| Crystal | System | Theory | Remark | Result |
|---|---|---|---|---|
| the gas-phase oxidative addition NbHCp2 + H2 → NbH3Cp2 | - | r2SCAN-D4 on a saddle from the learned potential OrbMol-v2 | not checked against measurements; DFT didn't confirm this saddle | electronic energy of the transition state with respect to the separated reactants, triplet pathway 245.0 kJ/mol |
| gas-phase protolysis Co(EtCp)2 + HCl → Co(EtCp)Cl + EtCpH | EtCpH: 1-ethylcyclopentadiene | r2SCAN-D4 on a saddle from the learned potential OrbMol-v2 | not checked against measurements; DFT didn't confirm this saddle | transition-state electronic energy relative to the separated reactants (doublet path, step 1 of 2) 33.5 kJ/mol |
| vapor-phase ligand metathesis of HfI$_4$ with Al(C$_2$H$_5$)$_3$ giving Hf(C$_2$H$_5$)I$_3$ and Al(C$_2$H$_5$)$_2$I | - | ωB97M-V on a saddle from the learned potential OrbMol-v2 | not checked against measurements; DFT didn't confirm this saddle | transition-state energy without ZPE or thermal corrections vs. the free reactants (singlet route, step 2 of 2) -54.6 kJ/mol |
| gas-phase metathesis IrF$_6$ + Al(N(CH$_3$)$_2$)3 → Ir(N(CH$_3$)$_2$)F$_5$ + Al(N(CH$_3$)$_2$)2F | - | PW6B95-D3(BJ) on a saddle from the learned potential OrbMol-v2 | not checked against measurements; DFT didn't confirm this saddle; strong spin-orbit coupling is left out | transition-state electronic energy relative to the separated reactants (quartet path, step 1 of 2) -319.5 kJ/mol; transition-state electronic energy relative to the separated reactants (quartet path, step 2 of 2) -309.4 kJ/mol |